First-principles data

compound; space group; method; enthalpy of formation [eV/atom]
hexagonal Ni₃Ta₂Zn; P6₃/mmc; r2SCAN; -0.21